| formula | space group | functional | electron band mass [m₀] |
|---|---|---|---|
| SbB2N3 | C2/m, no. 12 | LDA | 0.58 |